Simulation summary

HfSiC2 (space group P-4m2)
functional: DFT-r2SCAN
remark: doubtful
E_f: -0.14 eV atom⁻¹

AlGa2P2Sb (space group Cm)
functional: PET-OMat-S+D3(BJ) (machine-learned potential)
E_f: -0.30 eV atom⁻¹

zinc telluride (ZnTe) (space group F-43m)
functional: DFT-PBEsol
E_f: -0.39 eV atom⁻¹
experiment: formation enthalpy -28.1 kcal/mol (298 K)

Cd3ZnO4 (space group Pm-3m)
functional: rSCAN
remark: doubtful: it includes the strain energy of another functional's geometry
E_f: -1.26 eV atom⁻¹